HfGeO4 (I41/a), neutral O vacancy, 24-atom cell, from the pure elements | RPBE (remark: doubtful: it includes the strain energy of another functional's geometry) | formation energy 3.24 eV
BN (Cmc21, No. 36), neutral B vacancy, -3% biaxial (10-10) strain, 32-atom supercell, N-rich conditions | PET-OMat-S (machine-learned potential) | formation energy 5.70 eV
HfO8Ti2Zr (C222, No. 21), neutral Hf on the Ti site, supercell size: 36 atoms, reference: pure elements | DFT-r2SCAN (remark: doubtful: it includes the strain energy of another functional's geometry) | formation energy -1.25 eV
Ga2InN2Sb (Cm, No. 8), neutral Sb on the In site, supercell size: 30 atoms, reference: pure elements | DFT-PBEsol | formation energy 0.37 eV
Al2N4ScY (R-3m, No. 166), neutral Sc vacancy, supercell size: 32 atoms, reference: pure elements | MACE-MPA-0 (machine-learned potential) | formation energy 6.80 eV
InGaAlAs3 (Pm), neutral As vacancy (site 2 of 6), 24-atom cell, from the pure elements | PBE+D4 (remark: doubtful: it includes the strain energy of another functional's geometry) | formation energy 2.90 eV
MoS2Se2Ti (P-6m2, No. 187), neutral Se on the S site, supercell size: 24 atoms, reference: pure elements | PBE+D3(BJ) | formation energy 0.45 eV
Hf2O8TiZr (Pm, No. 6), neutral O vacancy (site 6 of 8), supercell size: 24 atoms, reference: pure elements | DFT-PBE (remark: doubtful) | formation energy 6.48 eV
SeTeW (P-6m2, No. 187), neutral Se interstitial, supercell size: 24 atoms, reference: pure elements | PET-OMat-S (machine-learned potential) (remark: doubtful: it includes the strain energy of another functional's geometry) | formation energy 3.27 eV
AlPPt5 (P4/mmm, No. 123), neutral Al vacancy, supercell size: 28 atoms, reference: pure elements | PET-OMat-S (machine-learned potential) | formation energy 3.14 eV
laitakarite (Bi4Se3), neutral Se vacancy (6-fold site), +0.8% biaxial (0001) strain, 28-atom supercell, Bi-rich conditions | optB88-vdW (remark: doubtful: it includes the strain energy of another functional's geometry) | formation energy 1.32 eV
zinc-blende GeSn, neutral Ge vacancy, Ge-rich environment, 32 atoms per supercell | DFT-PBE | formation energy 1.68 eV
AsPTa2 (Imm2, No. 44), neutral Ta interstitial, supercell size: 36 atoms, reference: pure elements | DFT-r2SCAN (remark: doubtful: it includes the strain energy of another functional's geometry) | formation energy 6.75 eV
CdTiPAs (R3m), neutral As-on-P antisite, under +1% of biaxial strain in the (0001) plane (on the ordered crystal's own axes), 32-atom cell, from the pure elements | DFT-PBE (remark: doubtful: it includes the strain energy of another functional's geometry) | formation energy 0.28 eV
Al5Mo (R-3c, No. 167), neutral Al vacancy (next to 10 Al and 2 Mo), Mo-rich environment, 48 atoms per supercell | DFT-PBE (remark: doubtful) | formation energy 0.72 eV
AgAlTe2 (R-3m, No. 166), neutral Ag on the Al site, supercell size: 52 atoms, reference: pure elements | DFT (LDA) (remark: doubtful: it includes the strain energy of another functional's geometry) | formation energy 0.84 eV
O4SiSn (Cmmm, No. 65), neutral Sn on the Si site, supercell size: 24 atoms, reference: pure elements | DFT-PBE (remark: doubtful: it includes the strain energy of another functional's geometry) | formation energy 3.60 eV
Ni5Pt3Si8 (Pm, No. 6), neutral Si interstitial, supercell size: 32 atoms, reference: pure elements | DFT-r2SCAN (remark: doubtful: it includes the strain energy of another functional's geometry) | formation energy 2.09 eV
AuPbY (F-43m, No. 216), neutral Au vacancy, supercell size: 24 atoms, reference: pure elements | DFT-PBE | formation energy 1.51 eV
CsLiBr2 (P4/nmm), neutral Li vacancy, 32-atom cell, from the pure elements | DFT-PBE | formation energy 3.77 eV
CGe3 (P3m1, No. 156), neutral C vacancy, Ge-rich environment, 36 atoms per supercell | DFT-PBEsol | formation energy -1.00 eV
BiSb3SeTe5 (Cm, No. 8), neutral Te on the Sb site (site 2 of 3), supercell size: 30 atoms, reference: pure elements | WC (remark: doubtful: it includes the strain energy of another functional's geometry) | formation energy 0.79 eV
B6Nd (Pm-3m, No. 221), neutral B vacancy, B-rich environment, 28 atoms per supercell | DFT-PBEsol (remark: doubtful: the run may have ended in a false, metastable or unconverged electronic or spin state) | formation energy 2.76 eV
CHf2N2Zr (Imm2, No. 44), neutral N vacancy (site 2 of 2), supercell size: 30 atoms, reference: pure elements | PET-OMat-S (machine-learned potential) | formation energy 3.43 eV
ZnSb2O4 (P42/mbc), neutral O vacancy (next to 2 Sb and 1 Zn), 28-atom cell, from the pure elements | SCAN (remark: doubtful: it includes the strain energy of another functional's geometry) | formation energy 3.81 eV
In2O3 (R3m, No. 160), neutral O vacancy (site 3 of 3), O-rich environment, 35 atoms per supercell | MACE-MPA-0+D3(BJ) (machine-learned potential) | formation energy 3.27 eV
GaP (R-3m, No. 166), neutral P on the Ga site, Ga-rich environment, 28 atoms per supercell | DFT-PBE | formation energy 2.73 eV
trigonal Se, neutral Se interstitial, supercell size: 27 atoms, reference: pure elements | PBEsol+D3 (remark: doubtful) | formation energy 2.66 eV
HfPtSe2Te2 (P3m1), neutral Hf vacancy, 24-atom cell, from the pure elements | PET-OMat-S (machine-learned potential) (remark: doubtful: it includes the strain energy of another functional's geometry) | formation energy 4.21 eV
Ti4C3N (R-3m), neutral N vacancy, 32-atom cell, from the pure elements | DFT-r2SCAN (remark: doubtful: it includes the strain energy of another functional's geometry) | formation energy 3.19 eV
W2MoGe2Si4 (Cm), neutral Si vacancy (next to 2 Ge, 3 Si and 5 W), 27-atom cell, from the pure elements | PET-OMAD-S (machine-learned potential) | formation energy 2.26 eV
AlGaPSb (Pmm2, No. 25), neutral Cu at an interstitial site, supercell size: 32 atoms, reference: pure elements | DFT-PBEsol | formation energy 1.45 eV